Simulation summary

## ScGaN2 (No. 74)
PET-OMAD-S (machine-learned potential) results
energy relative to the R-3m ordering: 27.38 meV/atom